Computed values

## B4 zinc(II) oxide, N-Li pair (N(O)–Liᵢ)
HSE06 hybrid DFT results
remark: N_O–Li_i(+4) may not be converged
transition level (+4/+1) above Ev: 0.07 eV
transition level (+4/+1) below Ec: 2.46 eV

## orthorhombic ZnPt₃O₆ in Cmmm, orthorhombic, F replacing O, 4j site at (0, 0.15, 0.5)
r²SCAN with HSE06 band edges results
remark: further charges may be stable
donor level (+1/0) above Ev: 0.57 eV
donor level (+1/0) below Ec: 0.66 eV

## InGaZnO4 in P2/m, F on O's site next to interstitial F, an ordered alloy
PBE0 results
double donor level (+2/+1) above Ev: 0.47 eV
donor level (+1/0) above Ev: 0.86 eV

## half-Heusler YPdSb, interstitial H atom
HSE06 hybrid DFT results
acceptor level (0/−1) above Ev: 0.01 eV
acceptor level (0/−1) below Ec: 0.42 eV

## orthorhombic Sc₂Te₃ (scandium(III) telluride) in Fddd, orthorhombic, I replacing Te, site multiplicity 32, Wyckoff letter h, frac. coords 0.12 0.37 0.54
HSE06 hybrid DFT results
donor level (+1/0) above Ev: 0.61 eV
donor level (+1/0) below Ec: 0.00 eV

## orthorhombic BaB₂Se₄ in Cccm, orthorhombic, Ba self-interstitial
r²SCAN+rVV10 with HSE06 band edges results
remark: further charges may be stable
double donor level (+2/+1) above Ev: 1.60 eV
double donor level (+2/+1) below Ec: 0.94 eV

## rhombohedral Y₂Te₃ (yttrium sesquitelluride) in R3̄m, rhombohedral, Mg replacing Y
HSE06 hybrid DFT results
acceptor level (0/−1) above Ev: 0.05 eV
acceptor level (0/−1) below Ec: 1.46 eV

## tetragonal ordered Al₂CSe₀.₅S₀.₅ in I4̄, tetragonal, vacant C site, Wyckoff site 2a, x = 0, y = 0, z = 0
HSE06 hybrid DFT results
remark: further charges may be stable
double donor level (+2/+1) above Ev: 1.18 eV
double donor level (+2/+1) below Ec: 1.11 eV
donor level (+1/0) above Ev: 1.46 eV
donor level (+1/0) below Ec: 0.83 eV

## Mg3As2 in Ia-3, Li on Mg's site
DD-RSH-CAM results
remark: further charges may be stable
donor level (+1/0) above Ev: 0.04 eV
donor level (+1/0) below Ec: 2.28 eV
acceptor level (0/−1) above Ev: 0.22 eV
acceptor level (0/−1) below Ec: 2.10 eV

## hexagonal W₂MoSe₂S₄ in P6̄m2, hexagonal, interstitial H atom
r²SCAN+rVV10 with HSE06 band edges results
donor level (+1/0) above Ev: 1.42 eV
donor level (+1/0) below Ec: 0.06 eV

## trigonal InSiTe₃ in P3̄1m, trigonal, I replacing Te
DD-RSH-CAM results
remark: further charges may be stable
donor level (+1/0) above Ev: 1.03 eV
donor level (+1/0) below Ec: 0.02 eV

## beta-silver metavanadate in Cm, monoclinic, F replacing O, Wyckoff site 2a, x = 0.29, y = 0, z = 0.62
HSE06 hybrid DFT results
remark: further charges may be stable
donor level (+1/0) above Ev: 1.13 eV
donor level (+1/0) below Ec: 1.72 eV

## trigonal ordered In₀.₂₅Ga₀.₇₅N in P3m1, trigonal, N on the In site
r²SCAN with HSE06 band edges results
double donor level (+2/+1) above Ev: 0.44 eV
double donor level (+2/+1) below Ec: 1.42 eV
donor level (+1/0) above Ev: 1.30 eV
donor level (+1/0) below Ec: 0.56 eV

## α-germanium monotelluride, B replacing Ge
r²SCAN+rVV10 with HSE06 band edges results
donor level (+1/0) above Ev: 0.32 eV
donor level (+1/0) below Ec: 0.40 eV
acceptor level (0/−1) above Ev: 0.64 eV
acceptor level (0/−1) below Ec: 0.09 eV

## tetragonal AgIn₅Se₈ in P4̄2m, tetragonal, Tb replacing Ag
r²SCAN+rVV10 with HSE06 band edges results
remark: further charges may be stable; 4f levels left out
double donor level (+2/+1) above Ev: 1.12 eV
double donor level (+2/+1) below Ec: 0.06 eV
donor level (+1/0) above Ev: 1.17 eV
donor level (+1/0) below Ec: 0.02 eV

## monoclinic BaBiBS₄ in C2/m, monoclinic, interstitial H atom
HSE06 hybrid DFT results
transition level (+1/−1) above Ev: 1.80 eV
transition level (+1/−1) below Ec: 0.99 eV